Calculated properties

Crystal	System	Functional	Result
the third transition state in the aqueous cleavage of the Ti-O bond of Ti(OH)3-OSi(OH)3 (a cluster model of a silicate of Ti) by HF2⁻	3 further explicit waters, etchant at 1 mol/L, a path on which the metal first binds the new group; at this point: H transfer	ωB97M-V/SMD//B3LYP-D4	Ti–O(leaving group) Wiberg bond index 0.38; partial charge on the central Ti from IAO population analysis 1.49 e; IAO charge on the leaving O -0.94 e
first intermediate in the aqueous cleavage of the Ti-O bond of Ti(OH)3-OTi(OH)3 (a cluster model of TiO2) by HO2⁻ (keeping its O-O bond)	3 further explicit waters, etchant at 1 mol/L, a path on which the metal first binds the new group; at this point: with the bond whole and a new group other than water on the metal	ωB97M-V/SMD//B3LYP-D4	Ti–O(leaving group) Wiberg bond index 1.19
intermediate 2 of the Ti(OH)₃-OTi(OH)₃ + HF₂⁻ reaction in water (Ti–O scission, cluster model of TiO₂)	4 further explicit waters, etchant at 1 mol/L, a path on which the metal first binds the new group; at this point: with the bond whole and a new group other than water on the metal	ωB97M-V/SMD//B3LYP-D4	Ti–O(leaving group) Wiberg bond index 1.26; partial charge on the central Ti from IAO population analysis 1.51 e; IAO charge on the leaving O -0.72 e